Crystal	Case	Functional	Remark	Slope of the formation energy with tensile biaxial strain in the (001) plane (charge +2, Fermi level at the valence band top) [meV/%]	Slope of the formation energy with tensile strain under uniaxial stress along [100] (charge +2, Fermi level at the valence band top) [meV/%]
monoclinic hafnia	interstitial Fe (Feᵢ), most stable configuration of each charge state	DD-r²SCAN	the supercell may bias an open shell's anisotropy; not checked against measurements	-118	18